First-principles data

[r²SCAN] CrCsO2 in I-42d: density = 4.97 g/cm³, energy above competing phases = 141 meV/atom, cohesive energy = 4.35 eV/atom
[r²SCAN] La2OC2N4 in C2/c: density = 4.96 g/cm³, energy above competing phases = -2 meV/atom, cohesive energy = 6.48 eV/atom
[r²SCAN+rVV10] half-Heusler CaLiAs in F-43m: density = 2.78 g/cm³, energy above competing phases = 106 meV/atom, cohesive energy = 3.43 eV/atom
[r²SCAN+rVV10] Sn2Ti5S12 in P2/m: density = 3.53 g/cm³, cohesive energy = 4.87 eV/atom